{"compound": "Mo", "space_group": "Im-3m", "system": "ordered substitutional alloy with Bi occupying 1/16 of the Mo sites, Mo15Bi cell in Pm-3m, no net charge, uniaxial-stress tension in [100], other stress components zero", "method": "r2SCAN meta-GGA", "interatomic distance for the most elongated Mo–Mo neighbor pair under 0% tensile strain [Å]": 3.265, "interatomic distance for the most elongated Mo–Mo neighbor pair under 1% tensile strain [Å]": 3.303, "interatomic distance for the most elongated Mo–Mo neighbor pair under 2.5% tensile strain [Å]": 3.361, "interatomic distance for the most elongated Mo–Mo neighbor pair under 5% tensile strain [Å]": 3.461, "interatomic distance for the most elongated Mo–Mo neighbor pair under 7.5% tensile strain [Å]": 3.564, "interatomic distance for the most elongated Mo–Mo neighbor pair under 10% tensile strain [Å]": 3.671}